With r2SCAN, we obtain for MgPtO2 (No. 65) a DOS at the Fermi level (SOC included) of 0.35 per eV per atom and a cohesive energy per atom with spin-orbit coupling (SOC) of 4.81 eV atom⁻¹.
With r2SCAN, we obtain for Sc4SbAs3 (No. 65) a DOS at the Fermi level (SOC included) of 0.12 per eV per atom.
Calculations on Bi3S4 (No. 12) with r2SCAN+rVV10 yield a DOS at the Fermi level (SOC included) of 0.42 per eV per atom.
With r2SCAN, we obtain for La2Au3ZnGa4 (P-4m2) a DOS at the Fermi level (SOC included) of 0.40 per eV per atom.
With r2SCAN, we obtain for Mg6AlSn (Amm2) a DOS at the Fermi level (SOC included) of 0.35 per eV per atom.
With r2SCAN, we obtain for SrYPt4 (F-43m) a DOS at the Fermi level (SOC included) of 0.82 per eV per atom.
Calculations on Hf2VGa2 (P4/mbm) with r2SCAN yield a DOS at the Fermi level (SOC included) of 0.32 per eV per atom.
Calculations on Rh2IrZn5 (No. 139) with r2SCAN yield a DOS at the Fermi level (SOC included) of 0.30 per eV per atom and a cohesive energy per atom with spin-orbit coupling (SOC) of 3.40 eV atom⁻¹.
Calculations on Na3Ce3SnS8 (No. 166) with r2SCAN+rVV10 yield a DOS at the Fermi level (SOC included) of 0.72 per eV per atom.
With r2SCAN, we obtain for Cs2NaHgF6 (No. 225) a DOS at the Fermi level (SOC included) of 0.65 per eV per atom.
With r2SCAN+rVV10, we obtain for NdAuSb2 (No. 129) a DOS at the Fermi level (SOC included) of 0.28 per eV per atom.
With r2SCAN+rVV10, we obtain for La6Sn2NF (No. 225) a DOS at the Fermi level (SOC included) of 0.92 per eV per atom.
With r2SCAN, we obtain for Pt12Cu3Ga (P4/mmm) a DOS at the Fermi level (SOC included) of 0.83 per eV per atom.
With r2SCAN+U, we obtain for BaV2SbO8 (P-3) a DOS at the Fermi level (SOC included) of 0.20 per eV per atom.
Calculations on Zr4SiC2Sb (No. 187) with r2SCAN yield a DOS at the Fermi level (SOC included) of 0.47 per eV per atom.
Calculations on La2VIr4Si3 (No. 115) with r2SCAN yield a DOS at the Fermi level (SOC included) of 0.49 per eV per atom and a cohesive energy per atom with spin-orbit coupling (SOC) of 6.20 eV atom⁻¹.
Calculations on Ti10MnSb5 (I422) with r2SCAN yield a DOS at the Fermi level (SOC included) of 0.72 per eV per atom.
Calculations on LaMg2Au4Al (No. 166) with r2SCAN yield a DOS at the Fermi level (SOC included) of 0.40 per eV per atom.
With r2SCAN, we obtain for CaBiO3 (No. 148) a DOS at the Fermi level (SOC included) of 0.14 per eV per atom.
Calculations on La6IrAg5 (No. 65) with r2SCAN yield a DOS at the Fermi level (SOC included) of 0.86 per eV per atom.
With r2SCAN, we obtain for Y2Pt4CuAs3 (P-4m2) a DOS at the Fermi level (SOC included) of 0.46 per eV per atom.
With r2SCAN, we obtain for La2RuSn2 (No. 12) a DOS at the Fermi level (SOC included) of 0.69 per eV per atom.
Calculations on HfRuP (Pnma) with r2SCAN yield a DOS at the Fermi level (SOC included) of 0.59 per eV per atom and a cohesive energy per atom with spin-orbit coupling (SOC) of 6.33 eV atom⁻¹.
With r2SCAN, we obtain for La3Ni2Au2 (No. 12) a DOS at the Fermi level (SOC included) of 0.70 per eV per atom.
Calculations on Ti4SnC3 (No. 194) with r2SCAN yield a DOS at the Fermi level (SOC included) of 0.33 per eV per atom.
Calculations on NbIrAl (No. 189) with r2SCAN yield a DOS at the Fermi level (SOC included) of 0.43 per eV per atom and a cohesive energy per atom with spin-orbit coupling (SOC) of 6.17 eV atom⁻¹.
With r2SCAN, we obtain for TaVCo2 (No. 123) a DOS at the Fermi level (SOC included) of 0.48 per eV per atom and a cohesive energy per atom with spin-orbit coupling (SOC) of 5.52 eV atom⁻¹.
Calculations on NpCuAs2 (No. 129) with r2SCAN yield a DOS at the Fermi level (SOC included) of 0.37 per eV per atom.
Calculations on Ca2La3Pt2 (No. 12) with r2SCAN yield a DOS at the Fermi level (SOC included) of 0.68 per eV per atom and a cohesive energy per atom with spin-orbit coupling (SOC) of 4.45 eV atom⁻¹.
With r2SCAN, we obtain for Ti4MnIr5 (No. 123) a DOS at the Fermi level (SOC included) of 0.74 per eV per atom and a cohesive energy per atom with spin-orbit coupling (SOC) of 6.20 eV atom⁻¹.
With r2SCAN, we obtain for Ba4PtAs (No. 140) a DOS at the Fermi level (SOC included) of 0.49 per eV per atom.
Calculations on La2RhIr4B4 (No. 69) with r2SCAN yield a DOS at the Fermi level (SOC included) of 0.29 per eV per atom and a cohesive energy per atom with spin-orbit coupling (SOC) of 6.53 eV atom⁻¹.